Calculated properties

Q: What does DFT (PBEsol) give for a vanadium atom occupying a molybdenum lattice site (site 2 of 3) in a sheet of TaMo3Se8 (1 of 9 replaced)?
A: The work function Φ is 5.40 eV.

Task: estimate the r2SCAN meta-GGA result for a neutral tantalum monovacancy in a sheet of TaMoSe4 (calculated in a cell of 36 atoms).
Answer: work function Φ 5.35 eV

Task: estimate the DFT (PBEsol) result for a (001)-oriented surface of Pd4Se in P-42_1c (11.3-Å-thick slab).
Answer: work function Φ 4.82 eV

Task: estimate the WC result for a (0001) thin film of Ag (thickness of about 7 Å, with substitution of the outermost Ag by In).
Answer: work function Φ 3.80 eV